| Formula | Symmetry | System | Theory | Result |
|---|---|---|---|---|
| monoclinic HfTiZr₂N₄ | P2/m | SL with (m, n) = (2, 2) | DFT-PBE | cell volume per atom 11.5 Å³/atom |
| Sr2Ca2As2O | I4/mmm | 1 + 1 superlattice | DFT-PBEsol | cell volume per atom 25.2 Å³/atom |
| B1 NaCl | - | - | DFT (LDA) | electron effective mass m* 0.38 m_0 |
| Sb₂Se₂Te | - | two-dimensional structure | PBE+D3(BJ) | EA 4.57 eV |